{"compound": "dissociation of adsorbed SiCl4 into adsorbed SiCl3 and Cl on the I-covered, Si-terminated NbSi2(10-12) surface (5.2 I nm⁻²)", "system": "1.53 nm² cell", "method": "RPBE//rev-vdW-DF2", "remark": "the surface itself rearranges", "energy of the transition state relative to the gas-phase reactant [eV]": 2.35, "energy of the transition state less that on the clean surface, both relative to the gas [eV]": 1.37}